DFT results

CaLa2Rh2 (space group P4/mbm) by r2SCAN meta-GGA (remark: metallic, and in good metals electrons carry most of the heat) -> Pugh's ductility index (B/G) 4.01, P-wave velocity V$_P$ 3.57 km s⁻¹, shear wave velocity 1.54 km s⁻¹, mean sound speed 1.74 km s⁻¹, Debye temperature 177 K, κ$_{min}$ 0.43 W/m·K